Calculated properties

At the GFN1-xTB (tight binding) level, rock-salt titanium carbide (uniaxially strained by +2% along [111]) shows a ΔE vs. the undeformed cell of 4.367 meV/atom and a σ_uniaxial (tensile > 0) of 6.997 GPa.
According to PET-MAD-S 1.6 (machine-learned potential), BaAu2TiTe4 in I222, #23 (remark: doubtful: it relaxed to a cell whose proportions differ from the given one's by over 8%) has a cell volume per atom of 33.0 Å^3/atom.